{"compound": "YHfCo4", "space_group": "F-43m, #216", "method": "r2SCAN meta-GGA", "electronic density of states at the Fermi level N(EF) [per eV per atom]": 0.81}